Crystal, Symmetry, Case, Theory, Result, observed
SmLu2Pd2, "R-3, no. 148", -, DFT-r2SCAN, crystal density 10.07 g/cm³; D(EF) 0.969 per eV per atom, -
NaLaTi2O6, "Pmn21, no. 31", -, DFT-r2SCAN, crystal density 5.09 g/cm³; E_compound − E_competing phases -1 meV atom⁻¹; atomization energy per atom 6.46 eV atom⁻¹, -
ThZrCu4Sn2, "P-6m2, no. 187", -, DFT-PBE, crystal density 9.02 g/cm³; E_compound − E_competing phases 11 meV atom⁻¹; atomization energy per atom 4.44 eV atom⁻¹; D(EF) 0.15 per eV per atom, -
layered perovskite NaLaTiO4, -, -, DFT-r2SCAN, crystal density 4.91 g/cm³; E_compound − E_competing phases 2 meV atom⁻¹; atomization energy per atom 6.25 eV atom⁻¹, -
AuSe, C2/m, -, r²SCAN+D4, crystal density 8.61 g/cm³, -
Nb2Sn5, "F222, no. 22", -, r²SCAN+rVV10, crystal density 8.02 g/cm³; E_compound − E_competing phases 43 meV atom⁻¹; atomization energy per atom 4.50 eV atom⁻¹; D(EF) 0.50 per eV per atom, -
KCoO2, "I-42d, no. 122", -, r²SCAN+U, crystal density 3.45 g/cm³; E_compound − E_competing phases 45 meV atom⁻¹, "KCoO2 (tetragonal, P4/nmm): density 3.65 g/cm³ (powder, directly measured, not X-ray density)"
Au3RhCl6, R-3, -, DFT-r2SCAN, crystal density 6.37 g/cm³; E_compound − E_competing phases -4 meV atom⁻¹; atomization energy per atom 2.90 eV atom⁻¹, -
BaSc2Rh4, "P4/mmm, no. 123", -, DFT-r2SCAN, crystal density 7.33 g/cm³; atomization energy per atom 4.98 eV atom⁻¹; D(EF) 0.485 per eV per atom, -
3R-TaSe2, -, -, rev-vdW-DF2, crystal density 8.53 g/cm³; D(EF) 0.89 per eV per atom, density 8.6 g/cm³ (3R)
CuTi3PS4, P2/m, -, DFT-r2SCAN, crystal density 4.06 g/cm³; E_compound − E_competing phases 73 meV atom⁻¹; atomization energy per atom 4.96 eV atom⁻¹; D(EF) 0.42 per eV per atom, -
LaAgO2, "R-3m, no. 166", -, DFT-r2SCAN, crystal density 5.95 g/cm³; E_compound − E_competing phases 23 meV atom⁻¹; atomization energy per atom 5.49 eV atom⁻¹, -
SmRu2Be2, Fddd, no spin, DFT-r2SCAN, crystal density 7.82 g/cm³; D(EF) 0.533 per eV per atom, -
ThPSe, "P4/nmm, no. 129", -, r²SCAN+rVV10, crystal density 8.17 g/cm³; E_compound − E_competing phases 16 meV atom⁻¹; atomization energy per atom 5.85 eV atom⁻¹; D(EF) 0.20 per eV per atom, -
CsLiH2, "P4/mmm, no. 123", -, DFT-r2SCAN, crystal density 2.90 g/cm³; atomization energy per atom 1.92 eV atom⁻¹, -
HoZrN2, R-3m, -, DFT-r2SCAN, crystal density 9.08 g/cm³; E_compound − E_competing phases -9 meV atom⁻¹; D(EF) 0.23 per eV per atom, -